DFT results

* tetragonal Ti2CO2 [I-4m2], at 8 GPa: MACE-MPA-0 (machine-learned potential) lowest Γ-point phonon frequency excluding acoustic modes (imaginary reported as negative) 166.6 cm^-1